Calculated properties

Zn2O(CN2) (P3m1)
functional: r²SCAN+rVV10
density: 4.37 g/cm³
energy above competing phases: 53 meV/atom
cohesive energy: 4.53 eV/atom